| Crystal | Symmetry | Functional | Result |
|---|---|---|---|
| CaLaNi | Immm | r²SCAN+rVV10 | smallest nickel–nickel separation d_min 2.54 Å; shortest La–Ni bond length 2.84 Å; shortest Ca–Ni bond length 2.91 Å |
| Ga2 Pd1 Sc3 | P4/mmm | r2SCAN | shortest Sc–Pd bond length 2.86 Å; shortest Sc–Ga bond length 2.89 Å |
| Co1 Ni2 Np1 O8 | Cmmm | r²SCAN+U | shortest Co–O bond length 1.85 Å; shortest Ni–O bond length 1.94 Å; shortest Np–O bond length 1.98 Å |
| Nb2FePdSn2 | I-42d | r2SCAN | shortest Nb–Fe bond length 2.56 Å; shortest Fe–Sn bond length 2.62 Å; shortest Pd–Sn bond length 2.65 Å |
| Ce1 K2 Li2 Se4 | C2/m | r²SCAN+rVV10 | shortest Li–Se bond length 2.53 Å; shortest Ce–Se bond length 2.85 Å; shortest K–Se bond length 3.37 Å |
| C1 In2 La4 | I41/amd | r2SCAN | shortest La–C bond length 2.50 Å; smallest indium–indium separation d_min 3.56 Å |
| Al2 Ni1 Si1 | Pnma | r2SCAN | shortest Ni–Si bond length 2.37 Å; shortest Ni–Al bond length 2.39 Å |
| Sr3In | P4/mmm | r2SCAN | shortest Sr–In bond length 3.51 Å; smallest strontium–strontium separation d_min 3.88 Å |
| In1 Pd2 Sb1 | P21/c | r2SCAN | shortest Pd–Sb bond length 2.65 Å; shortest Pd–In bond length 2.69 Å |
| Ca2 Ni1 Si2 | C2/m | r2SCAN | shortest Ni–Si bond length 2.32 Å; shortest Ca–Si bond length 2.97 Å |
| Mo2AlB2 | P4/mbm | r2SCAN | smallest boron–boron separation d_min 1.85 Å; shortest Mo–B bond length 2.33 Å; shortest Al–B bond length 2.36 Å |
| Sc6PSe3S2 | C2/m | r2SCAN | shortest Sc–P bond length 2.53 Å; shortest Sc–S bond length 2.61 Å; shortest Sc–Se bond length 2.76 Å |
| Mg6Zn2In | Immm | r2SCAN | smallest zinc–zinc separation d_min 2.46 Å; shortest Mg–Zn bond length 2.70 Å; shortest Zn–In bond length 2.97 Å; shortest Mg–In bond length 3.00 Å |
| C12H11BrN2O2 | P-1 | r²SCAN+rVV10 | shortest H–N bond length 1.02 Å; shortest C–H bond length 1.08 Å; shortest C–N bond length 1.16 Å; shortest C–O bond length 1.23 Å; smallest carbon–carbon separation d_min 1.38 Å; shortest C–Br bond length 1.90 Å |
| Pt4 Sb1 Sn3 Sr2 | P-4m2 | r2SCAN | shortest Pt–Sn bond length 2.66 Å; shortest Pt–Sb bond length 2.70 Å; shortest Sr–Pt bond length 3.48 Å |
| Au6 Si1 Sn2 Sr3 | P-3m1 | r2SCAN | shortest Au–Si bond length 2.45 Å; shortest Au–Sn bond length 2.72 Å; shortest Sr–Au bond length 3.27 Å |